First-principles data

With optB88-vdW//rev-vdW-DF2, we obtain for C6H6 overlayer on W(110) (1.14 nm² cell) (remark: not checked against measurements) a mean adsorption energy per adsorbate at 0.9 per nm² (negative values mean binding) of -2.29 eV, a mean adsorption energy per adsorbate at 1.8 per nm² (negative values mean binding) of -2.26 eV, a mean adsorption energy per adsorbate at 2.6 per nm² (negative values mean binding) of -1.84 eV and a mean adsorption energy per adsorbate at 3.5 per nm² (negative values mean binding) of -1.35 eV.
With optB88-vdW//r²SCAN+rVV10, we obtain for the reaction N-H* + Ru(tmm)(CO)3 → N-Ru(CO)3(tmm·H)* (Ru(tmm)(CO)3 = tricarbonyl(trimethylenemethane)ruthenium) at a full inhibitor layer of pivalic acid (bound by tBuCOOH + NH2* → C5H9O2* + NH3; 3.4 per nm²), less one molecule per cell, on amorphous Si3N4 surface with 4.3 NH2 nm⁻² and 4.3 NH nm⁻² (1.16 nm² cell) (remark: not checked against measurements; its edge-sharing tetrahedra may be unusually reactive; one patch of a glass that a learned potential made; the slab has a lower form) a reaction energy from the separated reactants to the adsorbed products of 0.98 eV.
With transition-state theory on r²SCAN+rVV10, we obtain for the reaction acetone → C3H5O* + H* (as an enolate) on amorphous Al2O3 surface bearing 7.2 OH groups per nm² (1.11 nm² cell, gas at 10 Pa) (remark: this method missed its lab check on sticking probabilities; a lower path may exist; includes a surface proton's move; one patch of a glass that a learned potential made; other bonds change too; the slab has a lower form; with estimated vibrations) a log10 of the frequency factor for reaction of the adsorbed molecule in s⁻¹ at 250 °C of 12.9 and a log10[k(250 °C)/s⁻¹] for the adsorbed precursor state reacting of 2.9.
Calculations on an ordered monolayer of the thiol C18H38S (R-SH → RS* + ½ H2, R = octadecyl) on pristine Cu(100) with r²SCAN+rVV10 on rev-vdW-DF2 geometries (remark: this kind of calculation missed its lab check; without the metal adatoms that real thiolates bind) yield an energetically most favorable coverage on a per-molecule basis (out of 3.94, 4.51 and 5.26) of 3.94 molecules/nm².
With PBEsol, we obtain for polar orthorhombic (Pca21) ZrO2 with Co on 9.38% of the cation sites and compensating vacancies on 4.69% of the O sites (stress-free, one quasi-random Zr29Co3O61 cell, single domain, axis 1 the long one and 3 along the polarization as counted from fluorite) (remark: not checked against measurements; the gap is narrow, which makes responses unsure) a stress-form piezoelectric constant (e33) of -0.74 C/m², a stress-form piezoelectric constant (e31) of -0.48 C/m², a stress-form piezoelectric constant (e32) of -1.12 C/m², a stress-form piezoelectric constant (e15) of -0.05 C/m² and a stress-form piezoelectric constant (e24) of 0.63 C/m².
Calculations on tetragonal TiH2 with rev-vdW-DF2 yield a highest phonon wavenumber, LO-TO splitting not included of 1401 cm⁻¹, a phonon zero-point energy of 0.169 eV per atom and a vibrational entropy S_vib(298 K), per mol f.u. of 26.7 J/(mol K).
With HSE06 on r²SCAN geometries, we obtain for an O atom (bonded to 2 In, 1 Ga and 1 Zn; 3.77 Å from the defect) at an O vacancy holding one H (charge +1; as H on metal; the missing O was bonded to 1 In, 1 Ga and 2 Zn; nearest metals Zn at 1.7 Å, Zn at 1.8 Å, Ga at 2.1 Å, In at 3.0 Å and Zn at 3.2 Å) in amorphous InGaZnO4 (cooled at 3 K/ps) (remark: such values missed their lab check; a learned potential made the glass; includes a lasting rearrangement of the glass) an electric quadrupole coupling constant C_Q of the O-17 nucleus of -1.50 MHz.
Calculations on the aqueous Ge(OH)3-H + HF reaction (Ge-H cleavage) (3 further explicit waters, etchant at 1 mol/L, an alternative to the lowest path found, associative path) with PBE0-D3(BJ)/SMD//B3LYP-D4 (remark: this method missed its lab check; ωB97M-V's barriers for Ge and SiGe are far above those from measured etch rates) yield a free energy of activation ΔG_act (25 °C, max. rise from reactants or any prior minimum) of 122.0 kJ mol⁻¹.